Computed values

1. orthorhombic Zn₂InPN₄ [Pmn2₁], (110) face, terminated by In over N, from the bulk band edges: r2SCAN meta-GGA CBM depth below vacuum 3.01 eV